Calculated properties

r2SCAN+rVV10 run on niobium tetrabromide (NbBr4) in C2/m, No. 12 finished: lattice thermal conductivity along the most conductive direction at room temperature (BTE, r2SCAN) = 4.39 W/(m K)
r2SCAN+rVV10 run on zinc-blende CdTe in F-43m finished: lattice thermal conductivity along the most conductive direction at room temperature (BTE, r2SCAN) = 5.60 W/(m K)
r²SCAN run on TaRhSn in F-43m, No. 216 finished: lattice thermal conductivity along the most conductive direction at room temperature (BTE, r2SCAN) = 19.16 W/(m K)
r²SCAN run on Dy2ZrS5 in Pnma, No. 62 finished: lattice thermal conductivity along the most conductive direction at room temperature (BTE, r2SCAN) = 3.21 W/(m K)
r²SCAN run on Zn3BeS4 in I-42m, No. 121, temperature: 300, grain: 20 finished: lattice thermal conductivity along the most conductive direction at room temperature (BTE, r2SCAN) = 19.57 W/(m K), r2SCAN-BTE orientationally averaged lattice thermal conductivity at room temperature in the isotopically pure limit = 20.01 W/(m K), proportion of heat-carrying phonon scattering due to four-phonon interactions in an r2SCAN BTE calculation at room temperature = 9.7 %, mean free path above which phonons carry half of the heat at room temperature (Boltzmann transport, r²SCAN) = 241.0 nm, κph,a (300 K, r2SCAN BTE) = 18.43 W/(m K), b-axis κl at room temperature obtained by solving the BTE with the r²SCAN functional = 18.43 W/(m K)
r²SCAN run on AgAsO2 in C2, No. 5 finished: lattice thermal conductivity along the most conductive direction at room temperature (BTE, r2SCAN) = 1.35 W/(m K)
r²SCAN run on chalcopyrite-type LiPN2 finished: lattice thermal conductivity along the most conductive direction at room temperature (BTE, r2SCAN) = 46.84 W/(m K)
r²SCAN run on BeSnAsP in Cc, No. 9 finished: lattice thermal conductivity along the most conductive direction at room temperature (BTE, r2SCAN) = 29.30 W/(m K)